First-principles data

1. PbZn2O3 (space group Immm), under an applied pressure of 10 GPa: r²SCAN theoretical band gap 2.1 eV
2. In2Ga2SSe5 (space group Cm): r2SCAN+D3(BJ) formation energy -0.6 eV per atom